First-principles data

[rev-vdW-DF2//r²SCAN+rVV10] otherwise hydrogen-terminated Si(001) 2x1 surface, reaction SiH2Cl* → SiH* + HCl(g) (elimination from an adsorbed fragment; the group's Cl leaves with one of its own H atoms) at the two atoms of one dimer (Si-SiH2Cl and Si-H), 2.36 nm² cell (remark: not checked against measurements): activation barrier (from the start of the path) = 2.66 eV, reverse barrier (from the adsorbed products) = 0.23 eV
[ωB97M-V//r²SCAN+rVV10] H-covered Si0.5Ge0.5(001)-(2×1) under −2.0% epitaxial strain, commensurate with Si, reaction BH3(g) + H* → BH2* + H2(g) (exchange with a surface group; the two bonds swap partners) at a surface Si atom, 2.36 nm² cell (remark: not checked against measurements; one random arrangement of the alloy; other bonds change too): activation barrier (from an intermediate) = 0.65 eV, transition-state energy (relative to the separated reactants) = 0.03 eV, reverse barrier (from the adsorbed products) = 0.04 eV, overall barrier (largest rise from any state to a later one, desorption included) = 0.70 eV
[optB88-vdW//r²SCAN+rVV10] dehydrated surface of amorphous SiO2 bearing strained, exposed Si centers and 1.4 free OH groups per square nanometer, reaction O-H* + PCl3 → O-PCl2* + HCl, 1.45 nm² cell (remark: r2SCAN+rVV10 missed its lab check on barriers; one patch of a glass that a learned potential made; the slab has a lower form): activation barrier (from the adsorbed state) = 1.28 eV, transition-state energy (relative to the separated reactants) = 0.52 eV
[rev-vdW-DF2//r²SCAN+rVV10] Ge(111) covered by 1 ML Cl (one per top Ge atom), etch step (*Ge)3GeCl + H(g) → (*Ge)2GeHCl + *Ge• (H• breaking the Ge-Ge back bond), 1.25 nm² cell (remark: r2SCAN+rVV10 missed its lab check on barriers; semilocal DFT tends to lower or remove radicals' barriers; the saddle may be that of another motion): activation barrier (from the adsorbed state) = 0.13 eV, transition-state energy (relative to the separated reactants) = 0.07 eV, overall barrier (largest rise from any state to a later one) = 0.13 eV